{"compound": "PtSe2", "system": "sheet, -1.2% uniaxial strain in its plane, at right angles to a shortest lattice vector", "method": "DFT (PBE)", "total energy per atom referenced to zero strain [meV/atom]": 1.342, "σ_2D (uniaxial, tensile positive) [N/m]": -0.794, "hole eff. mass (directional harmonic avg.) [m₀]": 3.135}
{"compound": "α-LiH2N", "space_group": "I-4", "system": "under biaxial strain of -1.5% in the (110) plane", "method": "r2SCAN meta-GGA", "total energy per atom referenced to zero strain [meV/atom]": 0.740, "direction-averaged in-plane stress σ_ip (positive for tension) [GPa]": -1.020}
{"compound": "Ga2InAl2N5", "space_group": "R3m", "system": "under biaxial strain of +2% in the (0001) plane", "method": "DFT-LDA", "total energy per atom referenced to zero strain [meV/atom]": 13.11, "direction-averaged in-plane stress σ_ip (positive for tension) [GPa]": 11.04}
{"compound": "CdHgS2", "space_group": "P3m1", "system": "+2% uniaxial strain along [0001]", "method": "Stillinger-Weber (force field)", "total energy per atom referenced to zero strain [meV/atom]": 2.928, "uniaxial stress (+ tensile, − compressive) [GPa]": 1.887}
{"compound": "PbBi", "space_group": "P4/mmm", "system": "(110)-plane biaxial strain: -3%, cell clamped out of plane", "method": "DFT (PBE)", "remark": "doubtful", "total energy per atom referenced to zero strain [meV/atom]": 18.43}
{"compound": "ordered Mg0.5Zn0.5O", "space_group": "R-3m", "system": "ε = +3% along [11-20], all other strain components zero", "method": "DFT (PBEsol)", "total energy per atom referenced to zero strain [meV/atom]": 7.404, "uniaxial stress (+ tensile, − compressive) [GPa]": 8.422}
{"compound": "MoSeTe", "space_group": "P-6m2", "system": "-1% biaxial strain in the (0001) plane", "method": "rev-vdW-DF2", "total energy per atom referenced to zero strain [meV/atom]": 2.793, "direction-averaged in-plane stress σ_ip (positive for tension) [GPa]": -1.888}
{"compound": "ZrMo2O8", "system": "sheet, +1.6% uniaxial strain in its plane, at right angles to a shortest lattice vector", "method": "DFT (PBEsol)", "total energy per atom referenced to zero strain [meV/atom]": 0.895, "σ_2D (uniaxial, tensile positive) [N/m]": 0.880}